| formula | symmetry | theory | result | experimental value |
|---|---|---|---|---|
| NaLiCl2 | P4/mmm | PBE | volume 20 Å³ per atom | - |
| tetragonal PbTiO$_{3}$ | P4mm, No. 99 | PBEsol | shear modulus (Hill average) 45.68 GPa; Young's modulus (Hill average) 115.2 GPa; elastic constant C11 247.8 GPa; elastic constant C12 104.2 GPa; elastic constant C13 75.70 GPa | Young's modulus 81 GPa (298 K), C11 235 GPa (single crystal, Brillouin scattering), C12 90 GPa (tetragonal), C13 99 GPa (single crystal, Brillouin scattering) |